First-principles data

1. RaBi<sub>2</sub>F<sub>12</sub> in P1: DFT (r2SCAN) conduction-band effective mass at 3° from [1−10] 1.1 m_0, conduction-band effective mass at 19° from [110] 1.6 m_0, electron effective mass at 14° from the normal to the ab plane 1.9 m_0
2. MnAlW<sub>2</sub>O<sub>8</sub> in P-1: r2SCAN+U conduction-band effective mass at 4° from [1−10] 5.2 m_0, conduction-band effective mass at 10° from [110] 6.2 m_0
3. Rb<sub>2</sub>Li<sub>2</sub>CeTe<sub>4</sub> in C2/m: r2SCAN+rVV10 electron effective mass along [010] 20 m_0
4. Hf<sub>2</sub>N<sub>2</sub>Se in P-3m1: DFT (r2SCAN) ab-plane effective electron mass 0.36 m_0, effective mass of electrons along the crystallographic c axis 0.71 m_0
5. In<sub>6</sub>TeO<sub>12</sub> in R-3: DFT (r2SCAN) ab-plane effective electron mass 0.21 m_0, effective mass of electrons along the crystallographic c axis 0.23 m_0
6. Ni<sub>2</sub>Ge(BO<sub>3</sub>)<sub>2</sub> in R-3: r2SCAN+U+rVV10 ab-plane effective electron mass 9.6 m_0, effective mass of electrons along the crystallographic c axis 24 m_0
7. RbTlCo<sub>2</sub>Br<sub>8</sub> in P-1: r2SCAN+U+rVV10 electron effective mass m<sub>e</sub>* (15° off the b-axis) 12 m_0, conduction-band effective mass at 15° from [10−1] 16 m_0, conduction-band effective mass at 27° from [1−11] 44 m_0
8. RbUBS<sub>4</sub> in P2<sub>1</sub>/m: DFT (r2SCAN) electron effective mass along [100] 2.4 m_0, electron effective mass along [010] 3.8 m_0
9. manganese(II) carbonate in No. 13: r2SCAN+U conduction-band effective mass 34° off the bc-plane normal 1.0 m_0, electron effective mass along [010] 1.4 m_0, effective mass m<sub>n</sub>* for electrons 34° away from the c axis 3.6 m_0
10. TmAc2ScS6 (thulium actinium scandium sulfide) in P2_1/c, #14: DFT (r2SCAN) effective electron mass along c* 0.94 m_0, electron effective mass along [010] 0.98 m_0, electron effective mass along [100] 1.7 m_0
11. InSbSe in Cm: r2SCAN+rVV10 electron effective mass along [010] 0.13 m_0, conduction-band effective mass at 12° from [101] 0.19 m_0, effective mass m<sub>n</sub>* for electrons 20° away from the c axis 0.50 m_0
12. MgMnO<sub>2</sub> in R-3m: r2SCAN+U ab-plane effective electron mass 0.36 m_0, effective mass of electrons along the crystallographic c axis 0.34 m_0
13. RbSnS<sub>4</sub> in P2<sub>1</sub>/c: r2SCAN+rVV10 electron effective mass along [010] 1.6 m_0, conduction-band effective mass at 18° from [101] 2.4 m_0, conduction-band effective mass at 7° from [10−1] 3.0 m_0
14. BaZnSi<sub>3</sub>O<sub>8</sub> in P-1: DFT (r2SCAN) conduction-band effective mass at 13° from [10−1] 0.47 m_0, conduction-band effective mass at 19° from [101] 0.49 m_0, electron effective mass at 22° from the normal to the ac plane 0.50 m_0
15. Na<sub>4</sub>TlRh<sub>3</sub>O<sub>8</sub> in R-3m: DFT (r2SCAN) ab-plane effective electron mass 1.5 m_0, effective mass of electrons along the crystallographic c axis 1.2 m_0
16. LaI<sub>2</sub>Cl in Cmcm: r2SCAN+rVV10 electron effective mass along [100] 2.3 m_0, electron effective mass along [010] 2.4 m_0, effective mass of electrons along the crystallographic c axis 4.0 m_0
17. Gd2ZnO4 in C2/m: DFT (r2SCAN) electron effective mass along [010] 0.53 m_0, effective mass m<sub>n</sub>* for electrons 6° away from the c axis 0.54 m_0, conduction-band effective mass 6° off the bc-plane normal 0.62 m_0
18. BaZrSe<sub>2</sub>S in P4/mmm: r2SCAN+rVV10 ab-plane effective electron mass 0.18 m_0, effective mass of electrons along the crystallographic c axis 0.99 m_0
19. Cs<sub>2</sub>Mg<sub>2</sub>SnTe<sub>4</sub> in C2/m: r2SCAN+rVV10 electron effective mass m<sub>e</sub>* at 4° from a 0.19 m_0, electron effective mass along [010] 1.4 m_0, electron effective mass at 4° from the normal to the ab plane 9.8 m_0
20. C6N2Se2S2Cl2 in P21/c: r2SCAN+rVV10 electron effective mass along [100] 0.50 m_0, electron effective mass along [010] 1.1 m_0
21. In<sub>2</sub>AlSb<sub>3</sub> in I-4m2: r2SCAN+rVV10 ab-plane effective electron mass 0.050 m_0, effective mass of electrons along the crystallographic c axis 0.066 m_0
22. Sr<sub>3</sub>YIrO<sub>6</sub> in R-3c: DFT (r2SCAN) ab-plane effective electron mass 3.8 m_0, effective mass of electrons along the crystallographic c axis 0.61 m_0
23. Li<sub>2</sub>AcInS<sub>4</sub> in I-42m: DFT (r2SCAN) ab-plane effective electron mass 0.47 m_0, effective mass of electrons along the crystallographic c axis 1.4 m_0
24. Na3IrCl7 in Cm: r2SCAN+rVV10 electron effective mass along [010] 5.7 m_0, conduction-band effective mass 13° off the bc-plane normal 6.6 m_0, effective mass m<sub>n</sub>* for electrons 13° away from the c axis 21 m_0